{"compound": "Cu₄Cd₂TiSnSe₄Te₄", "space_group": "No. 38", "method": "HSE", "remark": "doubtful: it includes the strain energy of another functional's geometry", "energy of mixing ΔE_mix (reference states: Cu₂CdSnSe₂Te₂ and Cu₂CdTiSe₂Te₂, both in space group Fmm2) [meV/atom]": 1.646}